DFT results

With DD-PBE0, we obtain for V_O in a-In-Hf-Zn-O (In:Hf:Zn = 3:1:2) (remark: a learned potential made the glass; leaves out levels buried in the valence band; some of its traps are shallow in r2SCAN, and may ionise in a larger cell) a standard deviation over sites of the occupied Kohn-Sham defect level, charge 0 of 0.48 eV.

Calculations on interstitial H in amorphous In2O3 (in cells of 150 atoms) with r2SCAN (remark: a learned potential made the glass; not checked against measurements; leaves out levels buried in the valence band; some of its traps are shallow in r2SCAN, and may ionise in a larger cell) yield a std. dev. over sites of the occupied Kohn-Sham defect eigenvalue, charge -1, hydroxyl adjacent to two trapped electrons of 0.21 eV.